Simulation summary

We ran transition-state theory on r²SCAN+rVV10 on a single copper adatom on a bare AlN(10$\bar{1}$0) surface (remark: this method missed its lab check on barriers) and found that its hop frequency per pathway in the easiest direction at 25 °C is 1300 s⁻¹, its hop frequency per pathway in the easiest direction at 100 °C is 110000 s⁻¹, its hop frequency per pathway in the easiest direction at 250 °C is 1.7e+07 s⁻¹ and its hop frequency per pathway in the easiest direction at 400 °C is 2.7e+08 s⁻¹.
We ran RPBE//rev-vdW-DF2 on an adlayer of EtCp on Al/Ir-terminated IrAl(110) (1.02 nm² of surface per periodic cell) (remark: not checked against measurements) and found that its mean reaction energy per adsorbate for forming the adlayer from CH$_{4}$(g) and H$_{2}$(g), at 1.0 nm⁻² is 7.95 eV, its mean reaction energy per adsorbate for forming the adlayer from CH$_{4}$(g) and H$_{2}$(g), at 2.0 nm⁻² is 7.97 eV, its mean reaction energy per adsorbate for forming the adlayer from CH$_{4}$(g) and H$_{2}$(g), at 2.9 nm⁻² is 8.46 eV and its mean reaction energy per adsorbate for forming the adlayer from CH$_{4}$(g) and H$_{2}$(g), at 3.9 nm⁻² is 8.73 eV.
We ran optB88-vdW//rev-vdW-DF2 on the reaction Ru(PhEt)(chd)* → Ru(chd)* + PhEt* on Ru(10-15) (PhEt: ethylbenzene, chd: 1,3-cyclohexadiene) (remark: the same calculation in rev-vdW-DF2 missed its lab check; the barrier may be too low, as DFT didn't follow the whole path) and found that its transition-state energy referenced to the vapour-phase reactant is -5.30 eV.
We ran HISS on N on O's site in amorphous Ga-Zn oxide (Ga:Zn = 2:1) (at an O site originally bonded to Ga at 1.86 Å, Ga at 1.92 Å, Ga at 2.02 Å) (remark: a learned potential made the glass; not checked against measurements, and a related check on crystals missed; a single hole may be bound too weakly; one site in one model; includes a lasting rearrangement of the glass) and found that its defect correlation energy U_eff is 0.40 eV.
We ran CCSD(T)//ωB97X-D3(BJ) on the gas-phase ion-pair formation e⁻ + AlMe2(NH2) → AlMe(NH2)⁺ + CH3⁻ + e⁻ (remark: not checked against measurements) and found that its 0 K thermochemical limit for the reaction is 9.94 eV.
We ran r²SCAN on r²SCAN+rVV10 geometries on a surface Zn atom (bonded to 3 O, and to O of the adsorbate; 1.5 Å below the adsorbate-free surface's top heavy atom) beside intact adsorbed AlMe2(OiPr) on clean amorphous InGaZnO$_{4}$ surface (surface coverage 0.86 nm⁻²) (remark: one small patch, and a learned potential made the glass) and found that its net Bader charge of the zinc atom in the ground state is 1.32 e and its QTAIM charge of Zn in the presence of the core hole, including the hole's charge is 1.91 e.
We ran LAK on r²SCAN geometries on an O atom (bonded to 1 In and 2 Zn; 3.81 Å from the defect) at interstitial H (charge -1; as a hydroxyl; nearest metals Zn at 2.3 Å, Zn at 2.5 Å, Zn at 2.6 Å, In at 2.7 Å and Zn at 3.0 Å) in amorphous indium-zinc oxide (1:3 In:Zn) (remark: such values missed their lab check; a learned potential made the glass; it may ionize in a larger cell; metals trap two of the electrons, and in HSE06 such forms are almost never as stable as charge +1) and found that its oxygen-17 quadrupolar coupling C_Q is 3.38 MHz.
When Ti$_{2}$Sn$_{3}$ (space group Cmce) (relaxed using the r2SCAN functional, a the shortest axis and b the longest) is calculated with r²SCAN, the areal ballistic conductance for transport normal to the (001) plane is 0.259 ×10¹⁵ S/m², the areal ballistic conductance for transport normal to the (100) plane is 0.221 ×10¹⁵ S/m², the areal ballistic conductance for transport normal to the (010) plane is 0.162 ×10¹⁵ S/m², the areal ballistic conductance for transport normal to the (110) plane is 0.217 ×10¹⁵ S/m², the areal ballistic conductance for transport normal to the (101) plane is 0.241 ×10¹⁵ S/m² and the areal ballistic conductance for transport normal to the (011) plane is 0.256 ×10¹⁵ S/m².
When the reaction Mo(CO)6 → Mo(CO)5* + CO* (dissociative adsorption) on unpassivated Pt(111) surface (cell cross-section 1.07 nm² parallel to the surface) is calculated with r²SCAN+rVV10 (remark: its electronic state is in doubt), the net charge of the reacting Pt atom from Bader analysis of the transition state is 0.01 e, the net charge of the reacting Mo atom from Bader analysis of the transition state is 1.39 e and the net charge of the reacting C atom from Bader analysis of the transition state is 1.01 e.
We ran optB88-vdW//rev-vdW-DF2 on dissociation of adsorbed BH$_{2}$OC(CH$_{3}$)(CHC(CH$_{3}$)(O)) into acac* and BH$_{2}$* on Ir(211) (acac: acetylacetonate) (remark: not checked against measurements; a bond is so stretched that an adsorbate may be little more than its pieces) and found that its ΔE$_{rxn}$ (species adsorbed separately) is 0.01 eV.
We ran r²SCAN on the 84 O atoms in a-In–Ga–Zn–O with cation ratio In:Ga:Zn = 1:1:4 (sample 3, generated by quenching, no defect introduced) (remark: not checked against measurements; a learned potential made the glass) and found that its initial-state ΔBE(O 1s), avg. of the 4 atoms bonded to 2 Ga + 1 Zn vs. avg. of all O is 0.27 eV, its initial-state ΔBE(O 1s), avg. of the 6 atoms bonded to 1 Ga + 2 Zn vs. avg. of all O is -0.25 eV, its initial-state ΔBE(O 1s), avg. of the 9 atoms bonded to 1 Ga + 3 Zn vs. avg. of all O is -0.08 eV, its mean O 1s core-level binding-energy shift for the 5 sites with 2 In, 1 Ga and 1 Zn nearest neighbors (initial state, relative to the mean of all O sites) is 0.19 eV, its initial-state ΔBE(O 1s), avg. of the 7 atoms bonded to 2 In + 2 Zn vs. avg. of all O is 0.12 eV and its mean O 1s core-level binding-energy shift for the 8 sites with 1 In, 1 Ga and 1 Zn nearest neighbors (initial state, relative to the mean of all O sites) is -0.15 eV.
When the reaction O-[C4H12NSi]* + HfCl4 → O-HfCl3* + [C4H12NSi]Cl at a full inhibitor layer of bis(dimethylamino)dimethylsilane (bound by SiMe2(NMe2)2 + H* → SiC4H12N* + C2H7N; 0.7 per nm²) on SiOCH, modeled as methylated amorphous SiO$_{2}$ with 2.8 Si-CH$_{3}$ and 1.4 OH per nm² (surface cell area 1.45 nm², p = 10 Pa) is calculated with transition-state theory on HSE06-D3(BJ)//r²SCAN+rVV10 (remark: not checked against measurements; one patch of a glass that a learned potential made; the slab may have a lower form; with estimated vibrations), the log10 of net reaction events per site per second at 150 °C, disregarding competing reactions is -15.8, the log10 of net reaction events per site per second at 250 °C, disregarding competing reactions is -12.8 and the log10 of net reaction events per site per second at 350 °C, disregarding competing reactions is -10.7.
We ran LAK with a full core hole on r²SCAN geometries on an O atom (neighbours Ga at 1.86 Å (which has 4 O), Zn at 1.93 Å (4 O), Zn at 1.98 Å (4 O), Zn at 2.27 Å (4 O); 2.73 Å from the defect) at an O vacancy (charge 0; the missing O was bonded to 1 Ga and 2 Zn; nearest metals Ga at 1.5 Å, Zn at 1.6 Å, Zn at 1.7 Å, Zn at 3.2 Å and Ga at 3.3 Å) in a-In–Ga–Zn–O with cation ratio In:Ga:Zn = 1:1:2 (1 eV broadening, energies calibrated against the measured ZnO peak) (remark: not checked against measurements; a learned potential made the glass) and found that its cross section at the 1st of 2 maxima in the O K-edge NEXAFS spectrum is 1.17 Mb and its O K-edge absorption cross section at the 2nd of 2 peaks is 0.35 Mb.
We ran PBEsol on randomly placed interstitial N atoms in NiSi2 (space group Fm-3m) (12.1 per 100 lattice sites) (remark: not fully relaxed) and found that its crystal density is 4.66 g cm⁻³ and its (V − V$_{perfect}$)/V$_{perfect}$ at equal number of lattice sites (uncertainty ≥ 0.5 pp) is 9.1 %.
We ran scalar-relativistic Hartree-Fock on an isolated pair of neutral Ar and Rh atoms (lowest electronic state found, head-on collision, by centre-of-mass energy) (remark: not checked against measurements) and found that its minimum interatomic separation R$_{min}$ in a collision at 1 eV is 2.340 Å, its minimum interatomic separation R$_{min}$ in a collision at 3 eV is 2.003 Å, its minimum interatomic separation R$_{min}$ in a collision at 10 eV is 1.642 Å, its minimum interatomic separation R$_{min}$ in a collision at 30 eV is 1.342 Å, its minimum interatomic separation R$_{min}$ in a collision at 100 eV is 1.035 Å and its minimum interatomic separation R$_{min}$ in a collision at 300 eV is 0.804 Å.
We ran r²SCAN with HSE06 band edges on Fe replacing B in zinc-blende boron nitride (under the most favourable growth conditions for the dopant, Δμ_Fe = 0 eV and Δμ_B = -1.6 eV relative to the elemental phases) (remark: not checked against measurements) and found that its defect formation energy at the valence band maximum (q = +2) is 3.40 eV, its defect formation energy at the valence band maximum (q = +1) is 3.17 eV, its defect formation energy at the valence band maximum (q = 0) is 5.42 eV, its defect formation energy at the valence band maximum (q = -1) is 9.00 eV, its defect formation energy at the valence band maximum (q = -2) is 14.75 eV and its formation energy with the Fermi level at midgap is 5.42 eV.
We ran optB88-vdW//r²SCAN+rVV10 on the reaction O-H* + Ru(tmm)(CO)3 → O-Ru(CO)3(tmm·H)* (Ru(tmm)(CO)3 = tricarbonyl(trimethylenemethane)ruthenium) at a full inhibitor layer of butanal (bound by butanal + H* → C4H9O*; 3.0 per nm²) on hydroxylated monoclinic ZrO2(-111), with 4.5 bridging OH per nm² (1.33 nm² cell) (remark: not checked against measurements) and found that its ΔE$_{rxn}$ (separated reactants → adsorbed products) is 0.71 eV.
When an O atom (bonded to 2 In and 2 Zn; 3.35 Å from the defect) at interstitial H (charge -1; as a hydroxyl; nearest metals In at 2.6 Å, Zn at 2.6 Å, In at 2.6 Å, Zn at 2.7 Å and In at 2.9 Å) in amorphous In-Zn oxide (In:Zn = 1:1) is calculated with LAK on r²SCAN geometries (remark: such values missed their lab check; a learned potential made the glass; it may ionize in a larger cell; metals trap two of the electrons, and in HSE06 such forms are almost never as stable as charge +1; the sign means little, as η is near 1), the oxygen-17 quadrupolar coupling C_Q is -1.16 MHz.
When gaseous GaC5H12N in the saturated vapor over solid Ga2(C5H10N)2H4 (C5H10N has SMILES C1CC[N-]CC1) (crystalline molecular solid, P21/c symmetry, primitive-cell Z = 2) is calculated with r²SCAN-D4//rev-vdW-DF2 (remark: the same calculation in rev-vdW-DF2 missed its lab check on differences between like compounds; melting and decomposition are ignored; this method overstates metal-organics' vapor pressures, on average over tenfold), the mole fraction x at the 1 Torr vapor-pressure temperature is 1e-08.
When Na on Ti's site in tetragonal BaTiO3 (space group P4mm) (with the pure elements as reservoirs) is calculated with rev-vdW-DF2 with HSE06 band edges (remark: the perfect host is probably unstable at 0 K; not checked against measurements), the formation energy with the Fermi level at midgap is 6.78 eV and the stable charge state q at midgap E$_{F}$ is -3 e.
When an ordered monolayer of the thiol C11H24S (R-SH → RS* + ½ H2, R = undecyl) on clean Cu(111) single-crystal surface is calculated with BEEF-vdW on rev-vdW-DF2 geometries (remark: this kind of calculation missed its lab check; without the metal adatoms that real thiolates bind), the molecular areal density of lowest energy per molecule (candidates 3.64, 4.55 and 5.21) is 4.55 molecules/nm².
When the ligand transfer F* + Si(CH3)4 → CH3* + SiF(CH3)3, which hands CH3 to a top Hf atom (originally bonded to 5 F and 3 O) on fluorinated monoclinic HfO$_{2}$($\bar{1}$11) surface at a F coverage of 18.3 nm⁻² (simulation cell with a 1.31 nm² cross-section parallel to the surface) is calculated with r²SCAN+rVV10 (remark: other bonds change too; the starting site has a lower form; the surface is metastable, as it has a lower form), the ZPE(TS) − ZPE(adsorbed state) is -0.01 eV and the ZPE(TS) − ZPE(separated reactants) is 0.03 eV.
When an interstitial Ag atom in sinoite (disilicon dinitride oxide) is calculated with r²SCAN with HSE06 band edges (remark: a lower state may be missing; the carriers may be the host's own; such peaks were too low in GaN), the luminescence band maximum for radiative capture of a hole by the defect with charge -1 is 3.14 eV.
We ran RPBE + Boltzmann transport with electron-phonon scattering on Mg$_{2}$Rh (space group I4/mmm) (remark: the same calculation in r2SCAN missed its lab check) and found that its ρ$_{ph}$ along the a axis at 295 K is 7.45 μΩ·cm, its ρ$_{c}$(295 K), phonon-limited is 5.39 μΩ·cm, its resistivity due to phonon scattering at T = 295 K (1/σ$_{avg}$, with σ averaged over directions) is 6.60 μΩ·cm and its electron mean free path at 295 K, ρλ/ρ$_{ph}$ is 20.4 nm.
We ran rev-vdW-DF2 on S atom adsorbed on bare RuAl(110) (coverage of 1.00 nm⁻²) (remark: the same calculation in r2SCAN+rVV10 missed its lab check) and found that its adsorption energy, defined as E(adsorbate/surface) − E(surface) − E(free adsorbate) is -5.39 eV.
We ran transition-state theory with Eckart tunneling on r²SCAN-D4//ωB97X-D3(BJ) on the gas-phase reaction C6H5NH2 + Si(NH2)4 → NH3 + Si(NH2)3(NHC6H5) (second reactant: a molecular model of an amino group; surface modeled: silicon nitride) (remark: not checked against measurements) and found that its log10 of the high-pressure-limit rate constant (cm³ molecule⁻¹ s⁻¹) at 100 °C is -29.3, its log10 of the high-pressure-limit rate constant (cm³ molecule⁻¹ s⁻¹) at 200 °C is -26.5, its log10 of the high-pressure-limit rate constant (cm³ molecule⁻¹ s⁻¹) at 300 °C is -24.5 and its log10 of the high-pressure-limit rate constant (cm³ molecule⁻¹ s⁻¹) at 400 °C is -23.2.
When the reaction W-[C2H6Si]* + HfCl4 → W-HfCl3* + [C2H6Si]Cl* at a full inhibitor layer of dichlorodimethylsilane (bound by SiMe2Cl2 → SiC2H6* + 2 Cl*; 2.0 per nm²) on bare W(110) (1.48 nm² cell) is calculated with r²SCAN+rVV10 (remark: not checked against measurements), the ΔE$_{rxn}$ (separated reactants → adsorbed products) is 0.75 eV.
We ran HSE06 on missing oxygen atom in amorphous In-Ga-Zn oxide with In, Ga and Zn in the atomic ratio 2:1:1 (O environment 1In + 2Ga, 4-site mean) (remark: a learned potential made the glass; probably too shallow; leaves out levels buried in the valence band; some of its traps are shallow in r2SCAN, and may ionise in a larger cell) and found that its occupied KS defect level relative to the CBM, charge state 0 is -1.47 eV.
We ran r²SCAN+rVV10//rev-vdW-DF2 on beta-titanium trichloride (space group P6$_{3}$/mcm) (remark: not checked against measurements; has imaginary modes; open d shells are described poorly without a U) and found that its enthalpy of formation at 298 K from solid Ti and Cl$_{2}$ gas at 1 bar (harmonic approximation) is -1.971 eV/atom.
We ran DD-r²SCAN on Cr replacing Hf in HZO (space group Pc) (ordered alloy, lowest-energy configuration for each charge state) (remark: not checked against measurements) and found that its defect relaxation volume in charge state -2 at E$_{F}$ = E$_{VBM}$ is 3.2 Å3 and its relaxation volume in charge state -2 with the Fermi level at the conduction band minimum is -1.1 Å3.
We ran transition-state theory on r²SCAN+rVV10 on the reaction Si2H6(g) → Si2H5* + H* (dissociative adsorption) at the two atoms of one dimer (bare Si and bare Si) on bare Si(001)-(2×1) surface, biaxial strain +1.5% (cell cross-section 2.44 nm² parallel to the surface) (remark: this method missed its lab check on barriers) and found that its log10 of the reaction rate per free site in s⁻¹ from the gas at 1 Torr and 400 °C is 4.2, its log10 of the reaction rate per free site in s⁻¹ from the gas at 1 Torr and 600 °C is 3.6, its log10 of the reaction rate per free site in s⁻¹ from the gas at 1 Torr and 800 °C is 3.2, its log10 of the reaction rate per free site in s⁻¹ from the gas at 1 Torr and 1000 °C is 3.0, its log₁₀ of the first-order rate constant for reaction from the adsorbed state, in s⁻¹, at 400 °C is 10.6 and its log₁₀ of the first-order rate constant for reaction from the adsorbed state, in s⁻¹, at 600 °C is 10.8.
When a single Ir adatom on bare CoSi2(111), ending in a Si-Co-Si trilayer is calculated with RPBE (remark: the same calculation in r2SCAN+rVV10 missed its lab check on metal adatoms), the adatom adsorption energy, E$_{ads}$ = E(slab+atom) − E(slab) − E(atom) is -6.939 eV.